{"compound": "α-cristobalite SiO2(101) with a single-silanol density of 4.9 nm⁻²", "system": "band of the Si-O stretch of OH bonded to Ru and Si (one mode per cell) at the reacting site after the step O-H* + Ru(EtCp)(dmpd) → O-Ru(dmpd)* + EtCpH (dmpd = 2,4-dimethylpentadienyl), simulation cell of 1.6 nm²", "method": "rev-vdW-DF2", "remark": "the product may have lower forms", "⟨d⟩ of the stretching bonds [Å]": 1.667}